First-principles data

[r2SCAN+D3(BJ)] BaSi4O9 (P-6c2), Br substituting for O (2-fold site), 1 in 18: total spin magnetic moment of the cell = 1 μ_B, maximum local spin moment = 0.101 μ_B
[vdW-DF-C09] Ta₂VO₆ (tantalum vanadium oxide) (C2/m, monoclinic), neutral O vacancy (next to 1 Ta), supercell of 36 atoms: total spin magnetic moment of the cell = 12 μ_B, maximum local spin moment = 2.719 μ_B
[r²SCAN] Cs2V5O13 (I4mm), neutral O vacancy (site 1 of 4), 40-atom cell: total spin magnetic moment of the cell = 4 μ_B, maximum local spin moment = 1.687 μ_B
[rVV10] AgBiSBr₂ (Cmcm, orthorhombic), neutral Ag vacancy, supercell of 30 atoms (remark: doubtful): total spin magnetic moment of the cell = 0.367 μ_B, maximum local spin moment = 0.045 μ_B
[AM05] B20 FeSi, substitutional Ru impurity at the Si site, substituted fraction x = 1/16 (remark: doubtful: the moment doesn't fit the electron count, so bands are partly filled on this k-mesh): total spin magnetic moment of the cell = 13.55 μ_B, maximum local spin moment = 1.669 μ_B
[LDA] Li₂SO₄ (Cmcm, orthorhombic), neutral antisite Li on the S sublattice, supercell of 42 atoms: total spin magnetic moment of the cell = 5 μ_B, maximum local spin moment = 1.341 μ_B
[r2SCAN+rVV10] D019 Ti₃Al, substitutional Fe impurity at the Ti site, substituted fraction x = 1/18 (remark: doubtful: the moment doesn't fit the electron count, so bands are partly filled on this k-mesh): total spin magnetic moment of the cell = 3.503 μ_B, maximum local spin moment = 2.843 μ_B
[r2SCAN+rVV10] Co2P2O7 (P21/c), neutral O vacancy (site 4 of 4), 44-atom cell (remark: not the ground state): total spin magnetic moment of the cell = 24 μ_B, maximum local spin moment = 2.675 μ_B